First-principles data

- pristine monoclinic HfO2(-111), S atom (in CH3S; bonded to C, and to 2 Hf of the surface; accepting an H bond from O) of reacted MeSH (split into CH3S (on Hf) and H (on O)), areal coverage of 0.76 per square nanometer: PBEsol ΔSCF on r²SCAN+rVV10 geometries (remark: not checked against measurements; other products may be lower) core-level S 2p3/2 binding-energy shift (relative to S bonded to H and C in gaseous MeSH) -2.58 eV
- α-quartz SiO2(0001) with 9.7 F per nm², etch step (*O)SiF3 + H(g) → *O• + SiHF3(g) (H• breaking the last Si-O back bond, from the Si side; once the site has reacted with 1 HF), 1.44 nm² cell: r²SCAN+rVV10 (remark: this method missed its lab check on barriers; a lower path may exist; semilocal DFT tends to lower or remove radicals' barriers) E(TS) − E(adsorbed reactants) 2.08 eV, relative TS energy (separated reactants = 0) 2.04 eV, Ea,rev (from adsorbed products) 0.44 eV, overall energy barrier (largest increase from any state to a subsequent one, including desorption) 2.13 eV